compound	space group	system	method	remark	result	lab value
Ba$_{2}$CaWS$_{6}$	I4/m	lanthanum substitutional on barium (La$_{\mathrm{Ba}}$), 1 in 6	DFT-r2SCAN	doubtful: the moment doesn't fit the electron count, so bands are partly filled on this k-mesh	net magnetic moment of the simulation cell (spin only) 0.520 μ_B; highest spin magnetic moment among all atomic sites 0.170 μ_B	-
BiSbTe$_{3}$	R3m	2D sheet, 2 layers	DFT (LDA)	-	electron affinity χ 4.42 eV	-
AlCl3	C2/m	2D sheet, number of layers: 1	r2SCAN+D3(BJ)	-	E$_{vac}$ − E$_{VBM}$ 8.29 eV	-
Pd$_{3}$Ag(100) slab	I4/mmm	7.8 Å film	DFT-r2SCAN	-	γ$_{surf}$ 1.55 J/m2	-
AgCuNiSn	Pmn2$_{1}$	-	SevenNet-l3i5 (machine-learned potential)	-	frequency of the lowest Γ-point optical mode (negative values denote imaginary frequencies) 58.18 cm⁻¹	-
KTiPBr$_{2}$	P-6m2	-	DFT-r2SCAN	-	cell parameter a 4.194 Å; unit-cell edge length c 9.347 Å	-
YAgMg	P31m	neutral vacancy on the yttrium sublattice (V$_{\mathrm{Y}}$), 27-atom cell	rev-vdW-DF2	-	average DOS within approximately ±0.4 eV of the Fermi level 0.799 states/eV per atom	-
SnSi$_{2}$CGe$_{2}$	P3m1	bismuth substitutional on tin (Bi$_{\mathrm{Sn}}$), 1 in 4	DFT (LDA)	doubtful: the moment doesn't fit the electron count, so bands are partly filled on this k-mesh	net magnetic moment of the simulation cell (spin only) 0.578 μ_B; highest spin magnetic moment among all atomic sites 0.063 μ_B	-
MgZnO2	P-4m2	neutral Mg vacancy, 32-atom cell	DFT-PBE	-	calculated largest energy gap near the Fermi level 1.922 eV; calculated ε(lowest unoccupied) − ε(highest occupied) 0.000 eV	Mg0.5Zn0.5O (alloy): band gap = 4.5 eV (film, metastable solid solution)
rock-salt CdS(110) slab	-	13.3 Å film	DFT-PBE	doubtful: it includes the strain energy of another functional's geometry	γ$_{surf}$ 0.56 J/m2	-
InBi(110) slab	F-43m	14.5 Å film	RPBE	doubtful: it includes the strain energy of another functional's geometry	γ$_{surf}$ 0.17 J/m2	-
NaKCl2	R-3m	neutral K vacancy, 28-atom cell, from the pure elements	DFT-PBE	-	E$_{form}$ 4.96 eV	-
Y2Sc3AlIn2N8	Pmm2	-	DFT-PBE	-	m$_{e}$* 0.34 m_e	-
sinoite (Si$_{2}$N$_{2}$O)	-	(010) face, 5.5 Å film	DFT (LDA)	-	E$_{vac}$ − E$_{VBM}$ 6.59 eV	-
SnSi$_{3}$	Pmma	-	revPBE	-	volume per atom 24.2 Å³ per atom	-
Ge$_{2}$BiSbTe$_{5}$(010) slab	Cm	6.1 Å film	DFT-PBEsol	-	E$_{vac}$ − E$_{VBM}$ 4.48 eV	-